First-principles data

Calculations on strontium metaniobate in C2/m with PBEsol yield a softest optical mode frequency at q = 0 (negative if unstable) of 107.6 cm^-1, an ε∞ (isotropic average) of 4.170, a direction-averaged lattice contribution to the thermal conductivity at 300 K of 5.469 W/(m·K), a Tr(κL)/3 at 300 K with zero isotopic mass variance of 5.477 W/(m·K) and a long-wavelength index of refraction (isotropic average) of 2.042.

Calculations on AgCdI3 in C2/m with PBEsol+D3(BJ) yield a softest optical mode frequency at q = 0 (negative if unstable) of -29.17 cm^-1.

With rVV10, we obtain for Hf3Se4Te2 in C2/m a softest optical mode frequency at q = 0 (negative if unstable) of 48.06 cm^-1.

With PET-MAD-S 1.6 (machine-learned potential), we obtain for YCu2P2 in P-3m1 a softest optical mode frequency at q = 0 (negative if unstable) of 105.1 cm^-1.

With BEEF-vdW, we obtain for In2Bi2Se5 in P-3m1 (-4.5% biaxial strain in the (0001) plane) a softest optical mode frequency at q = 0 (negative if unstable) of -64.39 cm^-1.

Calculations on CoPt in R-3m with r²SCAN yield a softest optical mode frequency at q = 0 (negative if unstable) of -61.57 cm^-1.

With r²SCAN, we obtain for CsInI2 in R-3m a softest optical mode frequency at q = 0 (negative if unstable) of 30.20 cm^-1, an ε∞ (isotropic average) of 3.808, a long-wavelength index of refraction (isotropic average) of 1.952 and a birefringence Δn (ne − no) of -0.115.

Calculations on Pb2Sn2SeTe3 in R3m (+1% biaxial strain in the (0001) plane, other dimensions held) with HSE06 yield a softest optical mode frequency at q = 0 (negative if unstable) of -29.42 cm^-1.

Calculations on ZrSSe in P-3m1 (lattice fixed to that of PtSSe) with rVV10 yield a softest optical mode frequency at q = 0 (negative if unstable) of 67.22 cm^-1.

With MACE-MPA-0 (machine-learned potential), we obtain for Al4Sn in I4/m a softest optical mode frequency at q = 0 (negative if unstable) of 123.9 cm^-1.

With r²SCAN, we obtain for CuAl2-type AgIn2 (-3% biaxial (001) strain at constant perpendicular cell length) a softest optical mode frequency at q = 0 (negative if unstable) of 50.33 cm^-1.

Calculations on TiTaMo4 in Cmmm with PET-MAD-S 1.6 (machine-learned potential) yield a softest optical mode frequency at q = 0 (negative if unstable) of 136.7 cm^-1.